First-principles data

Li2SiO3 (space group Cmc21), (110) surface, 9.3 Å film | PBE0@PBE | calculated bandgap: 6.53 eV